Calculated properties

Calculations on YScCu₂Ga₂ [No. 164] (under 6 GPa) with HSEsol yield a calculated bandgap energy of 0.00 eV.

With r2SCAN+D4, we obtain for Zn₂AlGa₃O₈ [No. 166] a formation energy from the elements of -2.28 eV/atom.

Calculations on Hf₂MnRu [No. 225] with WC yield a density of electronic states g(E) within roughly 0.2 eV on either side of the Fermi level of 0.865 states/eV per atom, a mean Fermi velocity ⟨vF⟩ of 3.633 10⁵ m/s, an electron spin polarization in an energy window around EF of -38.13 % and a maximum site-projected spin moment of 0.408 μB.

Calculations on NaAlAsH [No. 186] with HLE16 yield an orientationally averaged electronic relative permittivity εr,∞ of 5.202, a static refractive index n(0) averaged over directions of 2.281 and a Δn (ne − no) of -0.523.

With vdW-DF-cx, we obtain for Y2N [R-3m] a calculated bandgap energy of 0.00 eV.

With PET-OMat-S (machine-learned potential), we obtain for K₂CdGeCl₆ [No. 146] a volume of 28.6 Å^3/atom.

Calculations on MgCd₄Hg₃Se₈ [No. 156] with HSE06 hybrid DFT yield a calculated lowest direct bandgap of 0.758 eV.

With rev-vdW-DF2, we obtain for AlB₂N₃ [No. 8] ([100] axis strained uniaxially by -2%) a volume of 8.5 Å^3/atom.

With PET-MAD-S 1.6 (machine-learned potential), we obtain for PtRhB₂ [No. 119] a minimum optical phonon frequency ω_min at the Γ point (imaginary modes negative) of 131.4 cm-1.

Calculations on Li₂GaScO₄ [No. 82] (in the unit cell of Li₂GaAlO₄) with MACE-MPA-0 (machine-learned potential) (remark: without LO-TO splitting) yield a top zone-centre optical mode of 662 cm-1.

With GGA-PBEsol, we obtain for Ti₃HfZn₄ [No. 123] a volume of 15.5 Å^3/atom.

With rev-vdW-DF2, we obtain for LiO₈ [No. 8] (under 1.5 GPa) a density of electronic states g(E) within roughly 0.2 eV on either side of the Fermi level of 0.296 states/eV per atom.